When a C atom (in C4H10AlO4; bonded to 3 H and C; one of 2 alike) of the adsorbed product of the step O-AlMe(OiPr)* + O3 → O-Al(OiPr)(CH2-OOOH)* (earlier: AlMe2(OiPr) monomer binds at O-H and loses Me as CH4) on α-cristobalite SiO2(101) surface with 4.9 single silanol groups per nm² (adsorption density 0.61 nm⁻²) is calculated with r²SCAN ΔSCF on r²SCAN+rVV10 geometries (remark: not checked against measurements; the product may have lower forms), the core-level C 1s binding-energy shift (relative to C bonded to 3 H and C in gaseous AlMe2(OiPr)) is -0.33 eV, the initial-state part of the C 1s shift (relative to C bonded to 3 H and C in gaseous AlMe2(OiPr)) is 0.38 eV and the final-state (screening) part of the C 1s shift (relative to C bonded to 3 H and C in gaseous AlMe2(OiPr)) is -0.71 eV.
When a C atom (in C4H10Ga; bonded to 3 H and C; C-C 1.54 Å) of reacted GaEt3 (split into C4H10Ga (on Al and O) and C2H5 (on Al)) on bare (0001) surface of α-Al2O3 (adsorption density 0.73 nm⁻²) is calculated with PBEsol ΔSCF on r²SCAN+rVV10 geometries (remark: not checked against measurements; other products may be lower), the core-level C 1s binding-energy shift (relative to C bonded to 3 H and C in gaseous GaEt3) is -0.35 eV.
We ran r²SCAN ΔSCF on r²SCAN+rVV10 geometries on a C atom (bonded to H, 2 C and Ru, and to Hf of the surface) of intact adsorbed Ru(EtCp)2 on bare m-HfO2(-111) surface (adsorption density 0.76 nm⁻²) (remark: not checked against measurements) and found that its core-level C 1s binding-energy shift (relative to C bonded to H, 2 C and Ru in gaseous Ru(EtCp)2, 1.43, 1.43 and 2.18 Å from its heavy neighbours) is -0.03 eV, its initial-state part of the C 1s shift (relative to C bonded to H, 2 C and Ru in gaseous Ru(EtCp)2, 1.43, 1.43 and 2.18 Å from its heavy neighbours) is 1.04 eV and its final-state (screening) part of the C 1s shift (relative to C bonded to H, 2 C and Ru in gaseous Ru(EtCp)2, 1.43, 1.43 and 2.18 Å from its heavy neighbours) is -1.07 eV.
When a C atom (bonded to 3 H and N; one of 4 alike) of intact adsorbed SiMe2(NMe2)2 on bare Ru(0001) (coverage 0.99 per nm²) is calculated with PBEsol ΔSCF on r²SCAN+rVV10 geometries (remark: not checked against measurements), the core-level C 1s binding-energy shift (relative to C bonded to 3 H and N in gaseous SiMe2(NMe2)2, after adding the adsorbate-free surface's work function) is -0.20 eV.
We ran RPBE ΔSCF on r²SCAN+rVV10 geometries on a C atom (in C8H13Pt; bonded to H and 2 C, and to 2 Mo of the surface) of the adsorbed product of the step Pt(MeCp)Me3 → Pt(MeCp)Me2* + Me* on bare Mo(110) (coverage 0.89 per nm²) (remark: not checked against measurements; the product may have lower forms) and found that its core-level C 1s binding-energy shift (relative to C bonded to H, 2 C and Pt in gaseous Pt(MeCp)Me3, 1.43, 1.43 and 2.33 Å from its heavy neighbours, after adding the adsorbate-free surface's work function) is -1.28 eV.
We ran r²SCAN ΔSCF on r²SCAN+rVV10 geometries on a C atom (in C4H10Ga; bonded to 3 H and C; one of 2 alike) of reacted GaEt3 (split into C4H10FGa (with F from the slab, with no bond to the surface) and C2H5 (on Si)) on Si(100)-(2×1) with the dangling bond of every dimer atom saturated by one F (adsorption density 0.85 nm⁻²) (remark: not checked against measurements; other products may be lower) and found that its core-level C 1s binding-energy shift (relative to C bonded to 3 H and C in gaseous GaEt3) is 0.22 eV, its initial-state part of the C 1s shift (relative to C bonded to 3 H and C in gaseous GaEt3) is 1.35 eV and its final-state (screening) part of the C 1s shift (relative to C bonded to 3 H and C in gaseous GaEt3) is -1.13 eV.
We ran PBEsol ΔSCF on r²SCAN+rVV10 geometries on a C atom (bonded to 3 H and O) of intact adsorbed SiMe3(OMe) on clean Ir(111) surface (adsorption density 0.98 nm⁻²) (remark: not checked against measurements) and found that its core-level C 1s binding-energy shift (relative to C bonded to 3 H and O in gaseous SiMe3(OMe), after adding the adsorbate-free surface's work function) is -0.95 eV.